Crystal	System	Theory	Remark	Work function (WF) of the surface with the adsorbed species [eV]
Mo(110), with half a layer of O in threefold hollows (2×1)	intact adsorbed HfCp2Cl2, coverage 0.89 per nm²	r2SCAN on r2SCAN+rVV10 geometries	-	3.49
TiN(111) slab capped by a complete layer of NH in place of the next N plane	adsorbed product of the step N-H* + TiF4 → N-TiF3* + HF, coverage 1.08 per nm²	r2SCAN on r2SCAN+rVV10 geometries	an idealized termination; the product may have lower forms	3.82